r2SCAN+rVV10, without spin-orbit coupling, at 300 K predicts that Ga2TeS2 [I41md] has an electron DOS mass of 1.07 m0 and a valence-band DOS effective mass of 7.42 m0.

a calculation of effective masses (r2SCAN on HSE06's structure, without spin-orbit coupling) predicts that Cu7PS6 [P213] has an electron DOS mass of 0.68 m0, a valence-band DOS effective mass of 10.42 m0, an avg. mh* of 5.58 m0, a closest approach in energy of the next band to the lowest conduction band in the vicinity of the CBM of 0.50 eV, an effective electron mass mn* in the direction of lowest mass of 0.71 m0 and a maximum directional electron effective mass of 0.71 m0.

a calculation of effective masses (r2SCAN on HSE06's structure, without spin-orbit coupling) predicts that RbBaPS4 [Pnma] has an electron DOS mass of 0.89 m0, a valence-band DOS effective mass of 3.12 m0, an avg. mh* of 1.55 m0, a closest approach in energy of the next band to the lowest conduction band in the vicinity of the CBM of 0.13 eV, an effective electron mass mn* in the direction of lowest mass of 0.67 m0 and a maximum directional electron effective mass of 1.29 m0.

r2SCAN meta-GGA predicts that HgMg2S3 [Fdd2] has an electron DOS mass of 0.27 m0, a valence-band DOS effective mass of 2.27 m0, a closest approach in energy of the next band to the lowest conduction band in the vicinity of the CBM of 0.92 eV, an effective electron mass mn* in the direction of lowest mass of 0.25 m0, a maximum directional electron effective mass of 0.30 m0 and a magnitude of the exchange splitting of the conduction band edge of 0.00 eV.

r2SCAN+rVV10 gives Sc2Sr3O6 [I4/mmm] an electron DOS mass of 2.41 m0, a valence-band DOS effective mass of 2.42 m0, a closest approach in energy of the next band to the lowest conduction band in the vicinity of the CBM of 2.35 eV, an effective electron mass mn* in the direction of lowest mass of 0.88 m0, a magnitude of the exchange splitting of the conduction band edge of 0.00 eV and a CB to CB+1 separation ΔE at the CBM k-point of 2.48 eV.

r2SCAN+rVV10, without spin-orbit coupling, at 300 K gives Ag2ZnGeSeS3 [Cm] an electron DOS mass of 0.16 m0 and a valence-band DOS effective mass of 2.04 m0.

r2SCAN+rVV10 gives Zn2Sr2As3 [C2/m] an electron DOS mass of 0.52 m0, a valence-band DOS effective mass of 1.11 m0, a closest approach in energy of the next band to the lowest conduction band in the vicinity of the CBM of 0.25 eV, an effective electron mass mn* in the direction of lowest mass of 0.19 m0, a maximum directional electron effective mass of 1.07 m0 and a magnitude of the exchange splitting of the conduction band edge of 0.00 eV.

r2SCAN meta-GGA predicts that PtRb2C2 [P-3m1] has an electron DOS mass of 1.00 m0, a valence-band DOS effective mass of 10.80 m0, a closest approach in energy of the next band to the lowest conduction band in the vicinity of the CBM of 0.89 eV, an effective electron mass mn* in the direction of lowest mass of 0.14 m0, a maximum directional electron effective mass of 0.94 m0 and a magnitude of the exchange splitting of the conduction band edge of 0.00 eV.